When the gas-phase protolysis NiCp2 + PH3 → Ni(PH2)Cp + CpH is calculated with ωB97X-D3(BJ), the activation entropy at 298 K and 1 bar (from separated reactants, triplet path) is -124.4 J/(mol K) and the zero-point contribution to the activation enthalpy (from separated reactants, triplet path) is -3.9 kJ/mol.